* Ge-O hydrolysis step in acidic wet etching of GeO2 (modeled by the GeCl3-OGeH3 cluster) with aqueous H3O⁺, associative pathway, 3 additional explicit waters, etchant concentration 1 mol/L: ωB97M-V/SMD//B3LYP-D4 (remark: this method missed its lab check) activation free energy at 25 °C (largest rise from the reactants or any earlier minimum) 66.8 kJ/mol, decadic logarithm of the Eyring–Polanyi rate per bond in s⁻¹ at 25 °C with etchant at 1 mol dm⁻³ 1.1, log_10 of the per-bond second-order Eyring rate constant (M⁻¹ s⁻¹) at 25 °C in the dilute limit 1.1
* NH3-promoted aqueous Si–Br hydrolysis in Si(SiH3)3–Br (a model cluster for Si after halogen etching), 3 extra explicit H2O, [etchant] = 1 M, associative alternative to the lowest pathway found: LC-ωPBE-D3(BJ)/SMD//B3LYP-D4 (remark: this method missed its lab check; rough, as a constrained structure stands in for a saddle) activation free energy at 25 °C (largest rise from the reactants or any earlier minimum) 31.4 kJ/mol
* breaking of the Si–O bond in the SiO2 model compound Si(OH)3-OSi(OH)3 by ethanoic acid under aqueous conditions, associative pathway, 3 additional explicit waters, etchant concentration 1 mol/L: LC-ωPBE-D3(BJ)/SMD//B3LYP-D4 (remark: this method missed its lab check) activation free energy at 25 °C (largest rise from the reactants or any earlier minimum) 77.2 kJ/mol, decadic logarithm of the Eyring–Polanyi rate per bond in s⁻¹ at 25 °C with etchant at 1 mol dm⁻³ -0.7
* wet-etch step in which HF in water breaks the Si-Ge bond of the SiGe cluster model Si(GeH3)F2-GeH3, associative pathway, 3 additional explicit waters, etchant concentration 1 mol/L: PBE0-D3(BJ)/SMD//B3LYP-D4 (remark: this method missed its lab check; ωB97M-V's barriers for Ge and SiGe are far above those from measured etch rates) activation free energy at 25 °C (largest rise from the reactants or any earlier minimum) 66.1 kJ/mol, decadic logarithm of the Eyring–Polanyi rate per bond in s⁻¹ at 25 °C with etchant at 1 mol dm⁻³ 1.2